Simulation summary

We ran TASK on WNb2Cr2N5 (Imm2, No. 44) and found that its DOS within ~0.2 eV of EF is 0.357 states/eV per atom, its spin polarization near EF is -2.99 % and its maximum spin magnetic moment on a single atom is 3.069 μB. We ran DFT-r2SCAN on MoZrW2C4 (P2/m) and found that its mean distance d_avg of the 6 nearest atoms from the Mo site is 2.239 Å. When SrPt4Sb6 (C2/c, No. 15) is calculated with DFT-PBEsol, the cell volume per atom is 24.1 Å^3/atom. We ran DFT-PBEsol on SrMnZnAs (P4/nmm, No. 129) and found that its theoretical density is 5.667 g/cm^3, its ⟨dNN⟩ is 2.628 Å, its a-axis lattice constant is 3.769 Å, its lattice constant c is 11.67 Å and its mean distance d_avg of the 4 nearest atoms from the As site is 2.387 Å. We ran DFT-HSE06 on MgAg2SiTe4 (I-42m, No. 121) (-0.5% [110] uniaxial strain) and found that its calculated smallest direct gap is 1.417 eV, its directionally averaged hole effective mass (harmonic mean) is 0.323 m₀, its strain-induced change in total energy is 0.116 meV atom⁻¹ and its σ (uniaxial, tension positive) is -0.218 GPa. When Hf4InC2Bi (P-6m2, No. 187) is calculated with MACE-MPA-0 (machine-learned potential), the cell volume per atom is 18.1 Å^3/atom. When Ba3Sn5 (Cmcm, No. 63) (under biaxial strain of +3% in the (001) plane, other dimensions fixed) is calculated with DFT-PBEsol, the calculated band gap is 0.00 eV. We ran HISS on Ba2ScBiN6 (P4/mmm, No. 123) (+2.4% [110] uniaxial strain) and found that its DOS within ~0.2 eV of EF is 0.533 states/eV per atom, its strain-induced change in total energy is -2.838 meV atom⁻¹ and its σ (uniaxial, tension positive) is -1.212 GPa. When B-Ta2O5 (C2/c) (-4.5% uniaxial strain along [100], other dimensions held) is calculated with DFT-HSE06, the ⟨dNN⟩ is 1.876 Å, the distance from tantalum to the closest atom in its first coordination shell is 1.826 Å and the longest Ta bond length in the first coordination shell is 2.175 Å. When Ru2Ge (P-62m, No. 189) is calculated with DFT (LDA), the DOS within ~0.2 eV of EF is 0.870 states/eV per atom. We ran BEEF-vdW on Ga2GeN (P63/mmc, No. 194) (at p = 12 GPa) and found that its cell volume per atom is 13.2 Å^3/atom. When ordered PbSn2Mg0.5Cd0.5Te4 (Fmmm, No. 69) is calculated with SOGGA, the cell volume per atom is 30.0 Å^3/atom. When Hf6RhPb2 (P-62m, No. 189) (+1% [0001] uniaxial strain) is calculated with PET-OMAD-S (machine-learned potential), the cell volume per atom is 21.1 Å^3/atom. We ran DFT (LDA) on diplatinum silicide (Pt2Si) (Fm-3m, No. 225) and found that its E_f is -0.71 eV atom⁻¹. Experimentally, Pt2Si (I4/mmm) has a formation enthalpy of -213.4 kJ/mol. We ran DFT-r2SCAN on ordered Ge0.9Si0.1 (I-4, No. 82) and found that its average electron effective mass is 0.12 m₀. We ran DFT-HSE06 on ordered Hf0.25Zr0.75N (C2/m, No. 12) (+1.5% [100] uniaxial strain) and found that its DOS within ~0.2 eV of EF is 0.244 states/eV per atom.